Formula  Symmetry  Case  Method  Remark  Result
H_i defect in amorphous Ga-Zn oxide, cation ratio Ga:Zn = 1:1  -  averaged over 8 sites with neighbourhood 1 Ga + 1 Zn  HSE  a learned potential made the glass; not checked against measurements; in r2SCAN it would probably ionise first at some sites  ΔE‡ of the lowest-barrier H hop among metals, defect charge -1 0.69 eV
reaction IrCp(CO)2* + H* → Ir(CO)2* + CpH* on Ir(100)  -  -  harmonic transition-state theory on r²SCAN+rVV10//rev-vdW-DF2  the same calculation in rev-vdW-DF2 missed its lab check on barriers; the path may rise further; only an estimate, as no saddle converged  log10 kb (s⁻¹ per site, unit coverages) at 300 °C 4.0
theta-Al₂O₃  -  F–H defect pair (F(O)–Hᵢ), charge -1, spin 1/2, on the O site with 3 Al at a mean 1.83 Å, about C1 symmetry, nucleus: O with 4 Al at 1.80 to 1.97 Å, 1.8 Å from the atom with the most spin  HSE  this charge is never the stable one  ¹⁷O isotropic hyperfine coupling constant -90.8 MHz; ¹⁷O dipolar hyperfine coupling T (A∥ = a_iso + 2T) -6.47 MHz; CQ(¹⁷O) 0.39 MHz; electric field gradient asymmetry parameter 0.80; net spin within the atom's Voronoi cell 0.055 electrons; s-orbital spin population in the atom's PAW sphere 0.010 electrons
clean GaN(101̄0) surface  -  surface Ga atom (bonded to 3 N, and to C of the adsorbate; 0.1 Å above the adsorbate-free surface's top heavy atom) beside reacted AlMe2(OiPr) (split into C4H10AlO (on Ga and N) and CH3 (on Ga)), adsorbed at a surface density of 1.01 × 10¹⁴ per cm²  r²SCAN+rVV10  other products may be lower  length of the shortest gallium–nitrogen bond 1.97 Å; longest Ga–N bond 1.99 Å; Ga–C(ads) bond length 1.97 Å
OH-terminated amorphous HfO₂ (6.7 OH nm⁻²)  -  C atom (in a molecule with no bond to the surface; bonded to O and Mo; one of 6 alike) of intact adsorbed Mo(CO)6, adsorbed at a surface density of 0.84 × 10¹⁴ per cm²  r²SCAN+rVV10  one small patch, and a learned potential made the glass  interatomic distance between bonded C and O atoms 1.14 Å; interatomic distance between bonded C and Mo atoms 2.06 Å; z coordinate relative to the highest non-hydrogen atom of the slab without adsorbate 2.8 Å
TiSi  Pnma  Y diffusion by exchange with a vacancy, substituting for Ti, with an Ti vacancy partner, cell setting b < c < a  optB86b-vdW on r²SCAN geometries  not checked against measurements; activation energies built on it missed their lab check  energy barrier for migration parallel to [010] 3.24 eV; upper limit on the migration energy for diffusion in all three dimensions 3.72 eV; maximum saddle-point energy of the dopant-moving jumps, with the lowest dopant–vacancy pair as zero 2.89 eV
otherwise H-covered 3C-SiC(001)-2×1  -  reaction H(g) + SiH2Cl* → SiH2* + HCl(g) (abstraction by a radical) at a surface Si atom, with an H-terminated Si neighbour, 1.52 nm² supercell  ωB97M-V//r²SCAN+rVV10  not checked against measurements  adsorption energy of the reactant before it reacts (negative values mean binding) 0.03 eV; energy of reaction between isolated reactants and isolated products 0.20 eV; E(adsorbed products) − E(separated reactants), before desorption 0.05 eV; E_des (product) 0.14 eV
wurtzite AlN  P63mc  Ca on Al's site next to Ca on Al's site, charge -1, spin 1/2, about Cs symmetry, nucleus: Al with 4 N at 1.87 to 1.90 Å, 4.5 Å from the atom with the most spin, mean of 2 alike  HSE  the isotropic part lacks core polarization  isotropic ²⁷Al HFCC 3.01 MHz; ²⁷Al dipolar hyperfine coupling b (A∥ = a_iso + 2b) 1.29 MHz
amorphous GeO₂ network  -  reaction Ge-O + HCl → Ge-Cl + H-O of one molecule with one Ge-O bond, for one representative 1.75 Å Ge–O bond, attacked Ge coordinated by 4 O, leaving O by 2 Ge, Ge–O–Ge angle 126°  r²SCAN on r²SCAN+rVV10 geometries  not checked against measurements; a learned potential made the glass  relative energy ΔE of the reactant complex (free gas + empty glass = 0) -0.12 eV
isolated Na adatom on Cl-covered Si(111) (Cl bound 1:1 to the top-layer Si atoms)  -  -  GGA-PBEsol  the same calculation in r2SCAN+rVV10 missed its lab check on metal adatoms  atomic adsorption energy with respect to the isolated atom (negative means binding) -2.039 eV
MoO₂Br₂* → MoOBr₂* + O* on Mo(321) already carrying 16.2 × 10¹⁴ B adatoms/cm²  -  supercell area of 1.11 nm²  RPBE//rev-vdW-DF2  the barrier may be too high, as the path starts above the reactants' lowest state; the surface itself rearranges; the layer rearranges into a higher form than its reference, and a lower one may exist; the search may have missed a lower arrangement of the layer; a lower path, on which other bonds change too, may exist; further bonds break past the saddle  apparent activation energy relative to the gas-phase reactant -0.50 eV; coverage-induced shift of the transition-state energy from its clean-surface value, both relative to the gas phase 3.69 eV
non-crystalline In-Ga oxide of metal composition In:Ga = 1:2  -  Ga atom (bonded to 4 O; to 5 O without the defect; 2.27 Å from the defect) at an O vacancy holding one H (charge +1; as H on metal; the missing O was bonded to 3 Ga; nearest metals Ga at 1.9 Å, Ga at 2.3 Å, Ga at 2.7 Å, Ga at 2.9 Å and Ga at 2.9 Å)  LAK on r²SCAN geometries  such values missed their lab check; a learned potential made the glass  ⁷¹Ga NMR quadrupolar coupling parameter C_Q 24.6 MHz